Calculated properties

With DFT-PBEsol, we obtain for Al1 B2 N4 Sc1 (Pm) a lattice constant a of 4.428 Å, a lattice constant b of 2.870 Å, a lattice constant c of 5.354 Å, a density of 3.654 g/cm³, a mean distance to the nearest neighbour of 1.652 Å and a β of the conventional cell of 92.19 °.

Calculations on Cd2 Mn1 Se1 Te2 (Imm2) (-1% (001) biaxial strain) with DFT (LDA) (remark: doubtful: the gap is so narrow that the bands may be inverted) yield a mean electron effective mass of 0.04 electron masses.

Calculations on barium iron niobium oxide (Ba₂FeNbO₆) (P4/mmm) with revTPSS (remark: not the ground state) yield a density of states within about 0.2 eV of the Fermi level of 0.232 states/eV per atom, a spin polarisation near the Fermi level of -42.79 % and a largest spin moment on one atom of 3.596 μB.

Calculations on blue gold (AuIn₂) with DFT-PBE yield a bulk modulus of 55 GPa.

Calculations on intermetallic Ag₂Cu₃InSn₂ (Pm) ((100) plane strained biaxially by +2%, remaining dimensions unchanged) with DFT (r2SCAN) yield a density of states within about 0.2 eV of the Fermi level of 0.333 states/eV per atom, an energy relative to the unstrained cell of 7.013 meV/atom and a mean in-plane stress, positive in tension of 3.148 GPa.

With PET-OMat-S (machine-learned potential), we obtain for CuPt-ordered GaAlAs2 (R3m) a volume of 23.7 Å³ per atom.

Calculations on C1 Pb3 (Pm) (-1.2% [100] uniaxial strain) with DFT-PBE yield a calculated band gap of 0.00 eV.

With DFT-PBEsol, we obtain for barium strontium titanium oxide (BaSrTi₂O₆) (P4/mmm) (P4/mmm chemical order, 33% hetero-pairs) a volume of 12.1 Å³ per atom.

With GW (G0W0@LDA), we obtain for S1 Se2 Zn3 (P3m1) a calculated smallest direct gap of 1.815 eV.

Calculations on MgZn3S2Se2 (P3m1) (-2.25% uniaxial strain along [0001]) with MACE-MPA-0 (machine-learned potential) (remark: without LO-TO splitting) yield a highest zone-center phonon frequency of 355 cm⁻¹.

Calculations on barium lanthanum ruthenium oxide (BaLaRu₂O₆) (Fm-3m) with SevenNet-l3i5 (machine-learned potential) yield a lowest optical phonon at the zone centre (negative if imaginary) of -234.3 cm⁻¹.

With PET-MAD-S 1.6 (machine-learned potential), we obtain for Hf2Ti6CN3 (C2/m) (-4.5% uniaxial strain along [100]) an energy relative to the unstrained cell of 0.706 meV/atom and a uniaxial stress, positive in tension of 0.469 GPa.